Relaxed structures from a DFT study of the reaction O-Si(OEt)3* + H2O → O-Si(OH)(OEt)2* + EtOH (co-reactant's ligand exchange; following O-H* + Si(OEt)4 → O-Si(OEt)3* + EtOH; the grafted Si is bonded to one O of the surface) on hydroxylated α-Al2O3(0001), with 15.3 bridging OH per nm²

They can include metastable forms, forms that only their symmetry keeps from distorting, and reference structures, such as a clean host or a free molecule. Many lattices were held, and may come from another functional. Learned potentials proposed many of the starting structures, and made any amorphous part.

A slab (49 Al, 6 C, 37 H, 88 O and 1 Si atoms), relaxed in r2SCAN+rVV10 with the first 35 atoms held:
181
Lattice="12.5758 0 0 -6.2879 10.891 0 0 0 25" pbc="T T F"
Al 0.001 0 6
Al 8.085 1.556 6
Al 3.594 3.112 6
Al -0.897 4.668 6
Al 7.187 6.224 6
Al 2.696 7.78 6
Al -1.796 9.335 6
O 11.002 0.59 6.137
O 1.299 1.069 6.137
O 3.871 1.453 6.137
O 6.511 2.146 6.137
O 9.383 2.625 6.137
O -0.621 3.009 6.137
O 2.019 3.702 6.137
O 4.892 4.181 6.137
O 7.464 4.565 6.137
O -2.472 5.258 6.137
O 0.401 5.737 6.137
O 2.972 6.121 6.137
O 5.612 6.814 6.137
O -4.091 7.293 6.137
O -1.519 7.677 6.137
O 1.121 8.369 6.137
O 3.994 8.848 6.137
O 6.565 9.233 6.137
O -3.37 9.925 6.137
O -0.498 10.404 6.137
O 2.074 10.788 6.137
Al 5.39 1.038 7.002
Al 0.899 2.594 7.002
Al 8.984 4.149 7.002
Al 4.492 5.705 7.002
Al 0.001 7.261 7.002
Al -4.49 8.817 7.002
Al 3.594 10.373 7.002
Al 2.697 0.519 7.278
Al 10.779 2.074 7.278
Al 6.289 3.631 7.279
Al 1.798 5.188 7.279
Al -2.695 6.743 7.278
Al 5.391 8.299 7.28
Al 0.898 9.855 7.278
O 4.277 0.066 8.279
O 6.789 0.558 8.278
O 9.599 0.933 8.278
O -0.213 1.624 8.278
O 2.298 2.116 8.276
O 5.109 2.487 8.277
O 7.871 3.177 8.279
O 10.381 3.671 8.274
O 0.618 4.046 8.278
O 3.376 4.735 8.283
O 5.887 5.226 8.272
O 8.701 5.599 8.277
O -1.111 6.289 8.279
O 1.398 6.783 8.276
O 4.203 7.152 8.282
O 6.97 7.847 8.275
O -3.093 8.339 8.274
O -0.282 8.71 8.28
O 2.477 9.404 8.277
O 4.991 9.896 8.275
O -4.773 10.269 8.276
Al 0.003 -0.001 9.148
Al 3.599 3.109 9.149
Al -0.896 4.666 9.139
Al 7.182 6.222 9.147
Al 2.691 7.783 9.149
Al 8.087 1.555 9.153
Al -1.797 9.333 9.154
Al 5.392 1.032 9.608
Al 0.902 2.593 9.604
Al 8.979 4.152 9.606
Al 4.484 5.708 9.612
Al -0.001 7.266 9.608
Al -4.492 8.819 9.604
Al 3.593 10.374 9.607
O -0.621 3.236 10.449
O 8.292 7.185 10.45
O 3.81 8.74 10.448
O 8.365 0.123 10.464
O 11.189 0.483 10.463
O 1.116 0.967 10.463
O 3.875 1.675 10.461
O 6.7 2.031 10.465
O 9.199 2.525 10.465
O 2.208 3.582 10.467
O 4.708 4.074 10.459
O 7.459 4.786 10.453
O -2.28 5.146 10.462
O 0.227 5.645 10.477
O 2.947 6.337 10.479
O 5.802 6.7 10.451
O -1.533 7.891 10.456
O 1.314 8.252 10.469
O 6.568 9.463 10.455
O -3.183 9.814 10.462
O -0.684 10.293 10.463
Al 2.702 0.514 11.382
Al 10.781 2.078 11.378
Al 6.295 3.629 11.379
Al 1.808 5.165 11.402
Al -2.719 6.74 11.375
Al 5.401 8.302 11.38
Al 0.902 9.851 11.39
Al 12.558 0.024 11.717
Al 8.065 1.573 11.725
Al 3.584 3.123 11.714
Al -0.904 4.683 11.691
Al 7.162 6.244 11.717
Al 2.697 7.799 11.711
Al -1.813 9.349 11.728
O 0.627 4.234 12.549
O 8.704 5.769 12.546
O 4.25 7.327 12.496
O -0.266 8.87 12.524
O 6.939 0.439 12.602
H 4.84 0.58 12.649
O 9.613 1.117 12.571
O -0.411 1.557 12.619
O 2.462 1.998 12.617
H 0.349 2.167 12.615
O 5.124 2.654 12.562
O 7.665 3.1 12.624
O -2.017 3.572 12.622
H 8.411 3.727 12.639
O 3.185 4.649 12.612
O 6.039 5.111 12.604
H 3.935 5.271 12.625
O -1.291 6.224 12.608
H -0.604 6.915 12.553
O 6.773 7.774 12.613
O -2.957 8.223 12.578
H 7.537 8.377 12.627
O 2.287 9.319 12.618
O 5.14 9.789 12.589
H 3.047 9.928 12.642
O -4.766 10.445 12.566
O -2.217 10.873 12.628
O 1.63 6.707 12.768
H 7.284 0.119 13.44
H 2.893 1.683 13.417
H -1.564 3.246 13.406
H 6.442 4.838 13.433
H 5.501 9.465 13.418
H 9.759 1.411 13.471
H 5.309 2.933 13.459
H 0.725 4.523 13.468
H 8.878 5.942 13.483
H 4.338 7.361 13.452
H -2.774 8.011 13.497
H -0.032 8.827 13.461
H -4.614 10.72 13.471
H -1.893 6.143 14.139
Si 1.643 6.734 14.373
H 0.699 2.668 14.941
H 2.731 4.103 14.923
O -2.498 6.245 14.928
O 0.628 7.91 14.896
O 1.065 5.331 15.024
O 3.148 6.977 14.976
H 4.011 9.502 15.108
H 5.374 8.389 15.389
H -2.287 5.507 15.507
C 1.909 4.323 15.614
C 4.459 8.807 15.824
C 1.079 3.089 15.877
H -0.587 10.049 15.86
H -1.004 7.604 16.104
C 3.48 7.703 16.157
C 0.009 8.01 16.183
H 1.689 2.326 16.369
H 0.233 3.322 16.53
H 2.331 4.72 16.546
H 2.581 8.131 16.612
C -0.019 9.466 16.591
H 0.992 9.879 16.646
H 4.733 9.358 16.728
H 3.917 6.998 16.875
H 0.556 7.401 16.915
H -0.496 9.581 17.568

A slab (49 Al, 6 C, 37 H, 88 O and 1 Si atoms), relaxed in r2SCAN+rVV10 with the first 35 atoms held:
181
Lattice="12.5758 0 0 -6.2879 10.891 0 0 0 25" pbc="T T F"
Al 0.001 0 6
Al 8.085 1.556 6
Al 3.594 3.112 6
Al -0.897 4.668 6
Al 7.187 6.224 6
Al 2.696 7.78 6
Al -1.796 9.335 6
O 11.002 0.59 6.137
O 1.299 1.069 6.137
O 3.871 1.453 6.137
O 6.511 2.146 6.137
O 9.383 2.625 6.137
O -0.621 3.009 6.137
O 2.019 3.702 6.137
O 4.892 4.181 6.137
O 7.464 4.565 6.137
O -2.472 5.258 6.137
O 0.401 5.737 6.137
O 2.972 6.121 6.137
O 5.612 6.814 6.137
O -4.091 7.293 6.137
O -1.519 7.677 6.137
O 1.121 8.369 6.137
O 3.994 8.848 6.137
O 6.565 9.233 6.137
O -3.37 9.925 6.137
O -0.498 10.404 6.137
O 2.074 10.788 6.137
Al 5.39 1.038 7.002
Al 0.899 2.594 7.002
Al 8.984 4.149 7.002
Al 4.492 5.705 7.002
Al 0.001 7.261 7.002
Al -4.49 8.817 7.002
Al 3.594 10.373 7.002
Al 2.696 0.519 7.278
Al 10.779 2.075 7.279
Al 6.289 3.631 7.278
Al 1.797 5.188 7.28
Al -2.694 6.742 7.278
Al 5.39 8.299 7.28
Al 0.899 9.854 7.278
O 4.276 0.065 8.278
O 6.788 0.559 8.276
O 9.6 0.932 8.278
O -0.214 1.624 8.28
O 2.297 2.115 8.276
O 5.108 2.487 8.275
O 7.869 3.178 8.277
O 10.382 3.671 8.275
O 0.616 4.045 8.282
O 3.375 4.736 8.283
O 5.888 5.226 8.273
O 8.7 5.6 8.275
O -1.11 6.288 8.279
O 1.399 6.782 8.277
O 4.204 7.152 8.283
O 6.97 7.848 8.277
O -3.094 8.339 8.273
O -0.28 8.71 8.277
O 2.479 9.403 8.276
O 4.992 9.897 8.277
O -4.773 10.269 8.277
Al 0.002 0.001 9.146
Al 3.597 3.109 9.147
Al 7.184 6.222 9.146
Al 2.692 7.783 9.149
Al -1.793 9.331 9.148
Al 8.087 1.555 9.151
Al -0.898 4.666 9.153
Al 5.393 1.034 9.605
Al 0.897 2.596 9.607
Al 8.982 4.149 9.604
Al 4.484 5.708 9.612
Al 0.002 7.261 9.608
Al -4.492 8.818 9.603
Al 3.593 10.376 9.61
O -1.529 7.895 10.447
O 8.362 0.119 10.46
O 11.19 0.485 10.473
O 1.116 0.966 10.465
O 3.875 1.675 10.458
O 6.697 2.03 10.461
O 9.193 2.517 10.455
O -0.624 3.232 10.462
O 2.208 3.581 10.468
O 4.71 4.073 10.457
O 7.465 4.79 10.457
O -2.282 5.147 10.455
O 0.224 5.642 10.484
O 2.949 6.338 10.48
O 5.801 6.701 10.455
O 8.296 7.188 10.455
O 1.314 8.252 10.466
O 3.811 8.743 10.451
O 6.567 9.46 10.455
O -3.184 9.812 10.462
O -0.685 10.293 10.458
Al 2.706 0.517 11.377
Al 10.766 2.082 11.389
Al 6.297 3.628 11.377
Al 1.803 5.166 11.407
Al -2.702 6.737 11.366
Al 5.398 8.301 11.388
Al 0.901 9.851 11.387
Al 12.568 0.012 11.708
Al 8.064 1.568 11.722
Al 3.586 3.127 11.711
Al -0.915 4.685 11.724
Al 7.16 6.246 11.713
Al 2.696 7.799 11.71
Al -1.813 9.351 11.715
O 4.248 7.33 12.51
O -0.27 8.876 12.52
O 6.931 0.44 12.595
H 4.847 0.576 12.643
O 9.604 1.119 12.579
O -0.38 1.553 12.62
O 2.469 1.997 12.618
H 0.36 2.191 12.593
O 5.123 2.655 12.561
O 7.664 3.099 12.617
O -2.056 3.567 12.577
H 8.425 3.708 12.628
O 0.628 4.225 12.557
O 3.19 4.653 12.604
O 6.045 5.108 12.604
H 3.935 5.282 12.614
O 8.705 5.772 12.56
O -1.319 6.224 12.613
H -0.61 6.887 12.552
O 6.778 7.772 12.618
O -2.942 8.22 12.599
H 7.538 8.38 12.633
O 2.276 9.316 12.619
O 5.148 9.795 12.598
O -4.755 10.436 12.557
O -2.214 10.873 12.625
H 3.026 9.936 12.659
O 1.627 6.702 12.757
H 7.266 0.135 13.443
H 2.916 1.673 13.407
H 6.458 4.817 13.422
H -2.549 7.925 13.425
H 5.495 9.476 13.435
H 9.699 1.393 13.498
H 5.304 2.92 13.463
H -1.876 3.327 13.495
H 0.765 4.468 13.485
H 8.853 6.06 13.461
H 4.304 7.44 13.464
H -0.033 8.833 13.454
H -4.584 10.68 13.467
H 11.597 1.659 14.161
Si 1.613 6.751 14.363
O 11.002 1.883 14.93
H 3.061 4.308 14.911
O 0.469 7.786 14.928
H 1.237 2.629 14.983
O 1.24 5.286 15.024
O 3.056 7.24 14.959
H -1.296 6.722 15.095
H -1.767 9.213 15.103
H 3.985 9.752 15.157
H -1.005 2.23 15.621
C 2.229 4.426 15.613
H 5.247 8.577 15.607
C -0.692 7.423 15.685
C 1.591 3.09 15.91
C 4.309 9.045 15.925
C -1.464 8.682 16.012
C 3.251 7.99 16.159
H 2.319 2.418 16.375
H 2.603 4.894 16.532
H 2.305 8.455 16.462
H 0.751 3.212 16.602
H -0.381 6.905 16.6
H -2.364 8.435 16.582
H -0.851 9.363 16.608
H 4.502 9.605 16.844
H 3.561 7.298 16.953

A slab (49 Al, 6 C, 35 H, 87 O and 1 Si atoms), relaxed in r2SCAN+rVV10 with the first 35 atoms held:
178
Lattice="12.5758 0 0 -6.2879 10.891 0 0 0 25" pbc="T T F"
Al 0.001 0 6
Al 8.085 1.556 6
Al 3.594 3.112 6
Al -0.897 4.668 6
Al 7.187 6.224 6
Al 2.696 7.78 6
Al -1.796 9.335 6
O 11.002 0.59 6.137
O 1.299 1.069 6.137
O 3.871 1.453 6.137
O 6.511 2.146 6.137
O 9.383 2.625 6.137
O -0.621 3.009 6.137
O 2.019 3.702 6.137
O 4.892 4.181 6.137
O 7.464 4.565 6.137
O -2.472 5.258 6.137
O 0.401 5.737 6.137
O 2.972 6.121 6.137
O 5.612 6.814 6.137
O -4.091 7.293 6.137
O -1.519 7.677 6.137
O 1.121 8.369 6.137
O 3.994 8.848 6.137
O 6.565 9.233 6.137
O -3.37 9.925 6.137
O -0.498 10.404 6.137
O 2.074 10.788 6.137
Al 5.39 1.038 7.002
Al 0.899 2.594 7.002
Al 8.984 4.149 7.002
Al 4.492 5.705 7.002
Al 0.001 7.261 7.002
Al -4.49 8.817 7.002
Al 3.594 10.373 7.002
Al 2.696 0.519 7.278
Al 10.78 2.075 7.279
Al 6.289 3.631 7.279
Al 1.797 5.188 7.279
Al -2.694 6.742 7.278
Al 5.391 8.299 7.28
Al 0.899 9.855 7.278
O 4.276 0.066 8.278
O 6.789 0.559 8.278
O 9.599 0.932 8.279
O -0.214 1.623 8.279
O 2.297 2.115 8.275
O 5.108 2.487 8.277
O 7.87 3.178 8.28
O 10.381 3.671 8.275
O 0.617 4.046 8.279
O 3.377 4.735 8.282
O 5.889 5.226 8.274
O 8.7 5.6 8.277
O -1.112 6.288 8.279
O 1.398 6.783 8.274
O 4.205 7.152 8.282
O 6.97 7.847 8.277
O -3.094 8.339 8.274
O -0.281 8.711 8.277
O 2.479 9.404 8.277
O 4.992 9.895 8.276
O -4.773 10.268 8.277
Al 3.596 3.11 9.147
Al -0.896 4.666 9.147
Al 7.185 6.222 9.147
Al 2.691 7.782 9.146
Al -1.795 9.333 9.149
Al 0.003 0 9.151
Al 8.087 1.555 9.153
Al 5.392 1.035 9.607
Al 0.898 2.595 9.606
Al 8.981 4.149 9.606
Al 4.484 5.708 9.611
Al 0 7.264 9.606
Al -4.493 8.82 9.605
Al 3.593 10.374 9.607
O -1.53 7.897 10.447
O 8.364 0.121 10.463
O 11.189 0.48 10.465
O 1.114 0.966 10.464
O 3.874 1.675 10.459
O 6.698 2.032 10.466
O 9.198 2.521 10.465
O -0.623 3.237 10.453
O 2.208 3.583 10.463
O 4.71 4.075 10.459
O 7.465 4.789 10.461
O -2.285 5.145 10.46
O 0.223 5.645 10.476
O 2.946 6.337 10.474
O 5.804 6.701 10.454
O 8.297 7.188 10.457
O 1.314 8.254 10.462
O 3.811 8.74 10.452
O 6.568 9.461 10.46
O -3.186 9.813 10.465
O -0.685 10.295 10.458
Al 2.699 0.516 11.382
Al 10.782 2.078 11.382
Al 6.295 3.629 11.382
Al 1.801 5.167 11.402
Al -2.701 6.741 11.369
Al 5.401 8.303 11.385
Al 0.899 9.851 11.384
Al 12.557 0.025 11.721
Al 8.065 1.572 11.725
Al 3.581 3.125 11.709
Al -0.913 4.692 11.711
Al 7.163 6.246 11.714
Al 2.694 7.795 11.705
Al -1.813 9.354 11.718
O 0.625 4.234 12.549
H -0.606 6.888 12.547
O 4.248 7.324 12.495
O -0.268 8.88 12.522
O 6.933 0.441 12.594
H 4.838 0.585 12.644
O 9.61 1.106 12.568
O -0.415 1.553 12.621
O 2.462 1.999 12.615
H 0.336 2.174 12.625
O 5.119 2.659 12.566
O 7.665 3.099 12.627
O -2.034 3.563 12.609
H 8.421 3.713 12.645
O 3.186 4.653 12.603
O 6.043 5.113 12.609
H 3.936 5.273 12.605
O 8.707 5.769 12.561
O -1.318 6.227 12.608
O 6.777 7.77 12.622
O -2.944 8.223 12.599
H 7.535 8.382 12.64
O 2.281 9.315 12.617
O 5.141 9.787 12.599
H 3.035 9.933 12.632
O -4.765 10.442 12.568
O -2.217 10.876 12.624
O 1.621 6.708 12.75
H 7.257 0.132 13.444
H 2.892 1.691 13.419
H -1.616 3.277 13.427
H 6.455 4.824 13.429
H 4.342 7.315 13.45
H -2.561 7.938 13.433
H 5.504 9.472 13.431
H 9.77 1.382 13.472
H 5.277 2.94 13.468
H 0.765 4.491 13.474
H 8.865 6.047 13.464
H -0.013 8.825 13.451
H -4.61 10.72 13.471
Si 1.639 6.749 14.36
H 1.087 2.636 14.904
O 0.535 7.83 14.93
H 3.272 9.205 14.856
H 3.001 4.233 14.966
O 1.224 5.289 14.988
H -1.26 6.805 15.032
O 3.09 7.15 15.003
H -1.683 9.305 15.079
H 5.541 8.131 15.18
C 2.136 4.375 15.621
C -0.655 7.481 15.649
C 3.434 8.41 15.593
C 1.417 3.067 15.853
C 4.882 8.355 16.026
C -1.411 8.748 15.982
H 2.085 2.353 16.344
H 2.774 8.601 16.447
H 0.541 3.213 16.492
H -2.328 8.502 16.524
H 5.181 9.316 16.453
H 2.478 4.816 16.565
H -0.381 6.94 16.561
H -0.803 9.403 16.612
H 5.033 7.578 16.779

A slab (49 Al, 4 C, 31 H, 87 O and 1 Si atoms), relaxed in r2SCAN+rVV10 with the first 35 atoms held:
172
Lattice="12.5758 0 0 -6.2879 10.891 0 0 0 25" pbc="T T F"
Al 0.001 0 6
Al 8.085 1.556 6
Al 3.594 3.112 6
Al -0.897 4.668 6
Al 7.187 6.224 6
Al 2.696 7.78 6
Al -1.796 9.335 6
O 11.002 0.59 6.137
O 1.299 1.069 6.137
O 3.871 1.453 6.137
O 6.511 2.146 6.137
O 9.383 2.625 6.137
O -0.621 3.009 6.137
O 2.019 3.702 6.137
O 4.892 4.181 6.137
O 7.464 4.565 6.137
O -2.472 5.258 6.137
O 0.401 5.737 6.137
O 2.972 6.121 6.137
O 5.612 6.814 6.137
O -4.091 7.293 6.137
O -1.519 7.677 6.137
O 1.121 8.369 6.137
O 3.994 8.848 6.137
O 6.565 9.233 6.137
O -3.37 9.925 6.137
O -0.498 10.404 6.137
O 2.074 10.788 6.137
Al 5.39 1.038 7.002
Al 0.899 2.594 7.002
Al 8.984 4.149 7.002
Al 4.492 5.705 7.002
Al 0.001 7.261 7.002
Al -4.49 8.817 7.002
Al 3.594 10.373 7.002
Al 2.696 0.519 7.278
Al 10.78 2.075 7.278
Al 6.289 3.631 7.278
Al 1.797 5.188 7.279
Al -2.694 6.742 7.278
Al 5.39 8.299 7.279
Al 0.899 9.855 7.277
O 4.277 0.066 8.279
O 6.788 0.559 8.277
O 9.599 0.933 8.277
O -0.214 1.624 8.278
O 2.297 2.117 8.277
O 5.108 2.488 8.277
O 7.87 3.178 8.279
O 10.381 3.67 8.274
O 0.618 4.046 8.28
O 3.376 4.736 8.284
O 5.888 5.225 8.275
O 8.699 5.599 8.276
O -1.111 6.288 8.279
O 1.399 6.782 8.278
O 4.204 7.152 8.282
O 6.97 7.847 8.276
O -3.094 8.338 8.273
O -0.281 8.71 8.277
O 2.478 9.404 8.276
O 4.992 9.896 8.274
O -4.773 10.269 8.275
Al 0.003 0 9.148
Al 3.597 3.11 9.147
Al -0.898 4.665 9.147
Al 7.185 6.222 9.147
Al 2.692 7.784 9.148
Al -1.795 9.331 9.149
Al 8.087 1.554 9.151
Al 5.392 1.033 9.606
Al 0.899 2.597 9.609
Al 8.98 4.149 9.604
Al 4.485 5.707 9.611
Al 0 7.264 9.61
Al -4.493 8.818 9.604
Al 3.593 10.376 9.606
O -1.529 7.897 10.449
O 3.811 8.742 10.447
O 8.362 0.123 10.46
O 11.188 0.48 10.463
O 1.115 0.967 10.462
O 3.871 1.674 10.457
O 6.698 2.033 10.462
O 9.198 2.52 10.463
O -0.623 3.237 10.453
O 2.209 3.589 10.475
O 4.706 4.074 10.464
O 7.462 4.788 10.458
O -2.288 5.143 10.458
O 0.223 5.643 10.478
O 2.956 6.336 10.485
O 5.8 6.701 10.455
O 8.296 7.186 10.454
O 1.313 8.254 10.465
O 6.568 9.461 10.454
O -3.186 9.812 10.462
O -0.685 10.293 10.462
Al 2.698 0.513 11.382
Al 10.783 2.075 11.382
Al 6.296 3.627 11.382
Al 1.798 5.18 11.405
Al -2.703 6.738 11.372
Al 5.402 8.301 11.384
Al 0.9 9.852 11.387
Al 12.558 0.023 11.717
Al 8.065 1.573 11.72
Al 3.586 3.113 11.708
Al -0.92 4.69 11.71
Al 7.159 6.244 11.713
Al 2.702 7.807 11.708
Al -1.818 9.35 11.717
O 4.25 7.331 12.521
O -0.274 8.87 12.537
O 6.931 0.444 12.595
H 4.835 0.583 12.641
O 9.607 1.103 12.57
O -0.419 1.547 12.619
O 2.457 2.001 12.613
H 0.338 2.16 12.639
O 5.124 2.648 12.557
O 7.664 3.096 12.624
O -2.036 3.556 12.608
H 8.415 3.715 12.648
O 0.619 4.239 12.553
O 3.201 4.637 12.637
O 6.035 5.108 12.599
H 3.956 5.259 12.633
O 8.697 5.765 12.562
O -1.338 6.211 12.605
H -0.626 6.872 12.62
O 6.781 7.771 12.615
O -2.946 8.219 12.599
H 7.543 8.376 12.631
O 2.276 9.329 12.608
O 5.149 9.782 12.594
H 3.025 9.952 12.636
O -4.764 10.441 12.561
O -2.219 10.873 12.621
O 1.64 6.71 12.734
H 7.279 0.14 13.437
H 2.868 1.69 13.426
H -1.622 3.268 13.426
H 6.425 4.835 13.434
H -2.561 7.939 13.435
H 5.528 9.463 13.418
H 9.76 1.398 13.469
H 5.306 2.89 13.466
H 0.751 4.429 13.492
H 8.841 6.067 13.46
H 4.296 7.528 13.463
H -0.106 8.893 13.482
H -4.605 10.697 13.47
H 2.434 4.699 14.301
Si 1.681 6.694 14.347
H 3.964 10.018 14.847
O 1.768 5.143 14.878
O 0.324 7.381 14.948
O 2.973 7.52 14.935
H -2.119 6.387 15.079
H -2.143 8.079 15.64
H 5.007 8.957 15.82
C 4.049 9.485 15.797
C -1.85 7.057 15.9
H 1.944 9.04 15.895
C 2.904 8.511 15.957
C -0.358 6.978 16.136
H -0.064 5.958 16.406
H 4.043 10.215 16.611
H -2.399 6.764 16.799
H 2.951 8.016 16.936
H -0.057 7.645 16.956

A slab (49 Al, 4 C, 31 H, 87 O and 1 Si atoms), relaxed in r2SCAN+rVV10 with the first 35 atoms held:
172
Lattice="12.5758 0 0 -6.2879 10.891 0 0 0 25" pbc="T T F"
Al 0.001 0 6
Al 8.085 1.556 6
Al 3.594 3.112 6
Al -0.897 4.668 6
Al 7.187 6.224 6
Al 2.696 7.78 6
Al -1.796 9.335 6
O 11.002 0.59 6.137
O 1.299 1.069 6.137
O 3.871 1.453 6.137
O 6.511 2.146 6.137
O 9.383 2.625 6.137
O -0.621 3.009 6.137
O 2.019 3.702 6.137
O 4.892 4.181 6.137
O 7.464 4.565 6.137
O -2.472 5.258 6.137
O 0.401 5.737 6.137
O 2.972 6.121 6.137
O 5.612 6.814 6.137
O -4.091 7.293 6.137
O -1.519 7.677 6.137
O 1.121 8.369 6.137
O 3.994 8.848 6.137
O 6.565 9.233 6.137
O -3.37 9.925 6.137
O -0.498 10.404 6.137
O 2.074 10.788 6.137
Al 5.39 1.038 7.002
Al 0.899 2.594 7.002
Al 8.984 4.149 7.002
Al 4.492 5.705 7.002
Al 0.001 7.261 7.002
Al -4.49 8.817 7.002
Al 3.594 10.373 7.002
Al 2.696 0.519 7.278
Al 10.78 2.075 7.278
Al 6.289 3.631 7.278
Al 1.797 5.188 7.279
Al -2.694 6.742 7.278
Al 5.39 8.299 7.28
Al 0.899 9.854 7.278
O 4.277 0.066 8.278
O 6.788 0.559 8.276
O 9.6 0.932 8.277
O -0.214 1.624 8.279
O 2.297 2.117 8.276
O 5.108 2.487 8.276
O 7.87 3.177 8.279
O 10.381 3.67 8.273
O 0.618 4.046 8.28
O 3.376 4.736 8.283
O 5.888 5.226 8.275
O 8.699 5.599 8.275
O -1.111 6.288 8.28
O 1.4 6.782 8.279
O 4.204 7.152 8.283
O 6.969 7.846 8.277
O -3.094 8.338 8.273
O -0.281 8.71 8.276
O 2.478 9.404 8.277
O 4.992 9.896 8.275
O -4.773 10.268 8.276
Al 0.003 0 9.15
Al 3.597 3.111 9.144
Al -0.898 4.665 9.148
Al 7.186 6.222 9.147
Al -1.796 9.331 9.148
Al 8.088 1.554 9.151
Al 2.692 7.784 9.15
Al 5.392 1.034 9.605
Al 0.899 2.597 9.609
Al 8.98 4.148 9.605
Al 4.485 5.707 9.61
Al -0.001 7.263 9.61
Al -4.494 8.818 9.604
Al 3.593 10.376 9.607
O -1.529 7.899 10.448
O 8.361 0.124 10.459
O 11.188 0.479 10.466
O 1.115 0.967 10.462
O 3.871 1.673 10.455
O 6.698 2.033 10.461
O 9.198 2.52 10.464
O -0.623 3.237 10.455
O 2.21 3.59 10.471
O 4.708 4.072 10.46
O 7.462 4.788 10.457
O -2.287 5.142 10.456
O 0.223 5.641 10.477
O 2.959 6.339 10.487
O 5.797 6.701 10.459
O 8.295 7.186 10.454
O 1.311 8.255 10.465
O 3.811 8.742 10.453
O 6.567 9.46 10.456
O -3.186 9.812 10.461
O -0.685 10.294 10.461
Al 2.698 0.513 11.382
Al 10.784 2.076 11.385
Al 6.297 3.627 11.381
Al 1.798 5.182 11.401
Al -2.703 6.737 11.37
Al 5.399 8.3 11.388
Al 0.898 9.853 11.384
Al 12.559 0.023 11.718
Al 8.065 1.574 11.72
Al 3.588 3.11 11.701
Al -0.919 4.691 11.714
Al 7.158 6.243 11.713
Al 2.697 7.807 11.714
Al -1.82 9.35 11.715
O 4.242 7.336 12.542
O -0.276 8.869 12.541
O 6.931 0.445 12.596
H 4.835 0.586 12.639
O 9.606 1.101 12.571
O -0.418 1.547 12.62
O 2.457 2.004 12.61
H 0.338 2.159 12.639
O 5.124 2.646 12.555
O 7.663 3.097 12.623
O -2.037 3.557 12.607
H 8.414 3.717 12.648
O 0.625 4.24 12.555
O 3.213 4.64 12.621
O 6.032 5.108 12.596
H 3.969 5.261 12.617
O 8.696 5.763 12.559
O -1.347 6.21 12.597
H -0.636 6.869 12.642
O 6.78 7.769 12.615
O -2.945 8.219 12.603
H 7.543 8.373 12.632
O 2.273 9.334 12.602
O 5.155 9.78 12.603
H 3.019 9.959 12.63
O -4.762 10.441 12.56
O -2.218 10.874 12.618
O 1.63 6.708 12.728
H 7.288 0.146 13.437
H 2.861 1.699 13.428
H -1.636 3.28 13.436
H 6.416 4.837 13.435
H -2.547 7.935 13.431
H 5.554 9.457 13.416
H 9.76 1.39 13.472
H 5.304 2.886 13.464
H 0.786 4.404 13.494
H 8.851 6.054 13.458
H 4.288 7.566 13.476
H -0.128 8.948 13.486
H -4.597 10.69 13.47
H 2.535 4.732 14.207
Si 1.654 6.676 14.345
H 3.987 10.072 14.774
O 1.9 5.138 14.852
O 0.221 7.21 14.928
O 2.836 7.624 14.981
H -1.953 5.727 15.157
H 1.713 9.329 15.352
H -0.605 4.678 15.617
C 2.573 8.788 15.764
C 3.79 9.683 15.775
C -1.215 5.527 15.937
H 4.669 9.131 16.121
C -0.342 6.745 16.159
H 3.63 10.528 16.452
H -0.929 7.575 16.567
H 2.313 8.477 16.785
H -1.728 5.255 16.864
H 0.455 6.518 16.879
